{"formula": "Ni2TeSe3", "sg": "R-3m", "case": "sheet, 1 layer", "xc": "rVV10", "ΔE_f [eV atom⁻¹]": -0.07}
{"formula": "Ir4YBiO12", "sg": "C2/m", "xc": "MACE-MPA-0 (machine-learned potential)", "ΔE_f [eV atom⁻¹]": -1.34}
{"formula": "Al8N2P4SbAs", "sg": "Amm2", "xc": "PET-OMAD-S (machine-learned potential)", "ΔE_f [eV atom⁻¹]": -0.55}
{"formula": "Ta₂W₂MoS₁₀", "sg": "#8", "case": "ultrathin sheet, 1L", "xc": "HSE06+D3(BJ)", "remark": "doubtful: it includes the strain energy of another functional's geometry", "ΔE_f [eV atom⁻¹]": -0.98}
{"formula": "Pt₃S₄", "sg": "#223", "xc": "SevenNet-l3i5 (machine-learned potential)", "ΔE_f [eV atom⁻¹]": -0.22}
{"formula": "Si₈C₂Sn₃Ge₃", "sg": "#5", "xc": "r2SCAN meta-GGA", "ΔE_f [eV atom⁻¹]": 0.30}
{"formula": "HfZrNbS6", "sg": "P312", "xc": "HSE06+D3(BJ)", "remark": "doubtful: it includes the strain energy of another functional's geometry", "ΔE_f [eV atom⁻¹]": -1.58}
{"formula": "Co₄Ni₅", "sg": "#139", "xc": "r2SCAN+rVV10", "remark": "doubtful: it includes the strain energy of another functional's geometry", "ΔE_f [eV atom⁻¹]": -0.01}
{"formula": "MgCd₂Y₃Au₂Ag", "sg": "#38", "xc": "MACE-MPA-0 (machine-learned potential)", "ΔE_f [eV atom⁻¹]": -0.59}
{"formula": "LaCrCl₆", "sg": "#225", "xc": "DFT (PBEsol)", "ΔE_f [eV atom⁻¹]": -1.65}
{"formula": "SnC", "sg": "#166", "xc": "r2SCAN meta-GGA", "ΔE_f [eV atom⁻¹]": 0.78}
{"formula": "Sr₃MgCd₃La", "sg": "#139", "xc": "DFT (PBEsol)", "ΔE_f [eV atom⁻¹]": -0.25}
{"formula": "Ca₂Ir₄InGe₃", "sg": "#115", "xc": "AM05+SOC", "remark": "doubtful: it includes the strain energy of another functional's geometry", "ΔE_f [eV atom⁻¹]": -0.51}
{"formula": "Cs₃KNa₂P₃H₃", "sg": "#146", "xc": "PET-MAD-S 1.6+D3(BJ) (machine-learned potential)", "ΔE_f [eV atom⁻¹]": -0.43}
{"formula": "Mg₂CdHgSe₄", "sg": "#121", "xc": "SCAN", "remark": "doubtful: it includes the strain energy of another functional's geometry", "ΔE_f [eV atom⁻¹]": -0.93}
{"formula": "Sc3InS6", "sg": "R3", "xc": "MACE-MPA-0 (machine-learned potential)", "ΔE_f [eV atom⁻¹]": -1.53}